[DFT-r2SCAN] Mg2ZnO3 in Cc, -1.2% biaxial strain in the (001) plane: total (electronic + ionic) dielectric constant = 6.3
[DFT-PBEsol] zinc telluride, +1.5% shear strain between [001] and [110] (remark: doubtful): total (electronic + ionic) dielectric constant = 11.5; vs experiment: unstrained ZnTe (F-43m): static permittivity = 10.1 (300 K)
[DFT-r2SCAN] francium cesium titanium chloride (FrCsTiCl6) in F-43m, cubic: total (electronic + ionic) dielectric constant = 6.0
[DFT-PBEsol] MgZn7S4Se4 in P3m1, trigonal: total (electronic + ionic) dielectric constant = 9.4
[DFT-PBEsol] Ta3NbN4O4 in P1, triclinic: total (electronic + ionic) dielectric constant = 27.3
[DFT-PBEsol] AlSiCN in P3m1, trigonal, +2.4% biaxial strain in the (0001) plane: total (electronic + ionic) dielectric constant = 10.4
[r2SCAN+D3(BJ)-ATM] beryllium telluride in F-43m, cubic: total (electronic + ionic) dielectric constant = 8.1
[DFT-PBEsol] GaSeS in Pmna, orthorhombic (remark: doubtful: it relaxed to a cell whose proportions differ from the given one's by over 8%): total (electronic + ionic) dielectric constant = 17.4